First-principles data

Within rev-vdW-DF2//r2SCAN+rVV10, the reaction HfCp(NMe2)3 → Hf(NMe2)3* + C5H5* (HfCp(NMe2)3 = (cyclopentadienyl)tris(dimethylamido)hafnium) on (0001) surface of ruthenium with all fcc hollow sites occupied by hydrogen atoms (simulation cell cross-section 1.01 nm²) (remark: not checked against measurements) is found to have a reaction energy (from the separated reactants to the adsorbed products, with the surface annealed) of 0.06 eV. Within RPBE//rev-vdW-DF2, the reaction Mo(C6H6)2* → Mo(cyclo[CCHCHCHCHCH])(C6H6)* + H* on Mo(110) precovered with 11.4 O per nm² (cell cross-section 1.75 nm^2) (remark: this method puts whole depositions too far uphill; includes a transfer of charge that depends on the cell, and is probably overstated; the layer rearranges into a higher form than its reference, and a lower one may exist; the layer has a lower arrangement that the search missed) is found to have a reaction energy (each species adsorbed separately) of 0.66 eV.